cubic MgTiIrGa [F-43m] was studied in r²SCAN, where its E_f equals -0.6 eV per atom.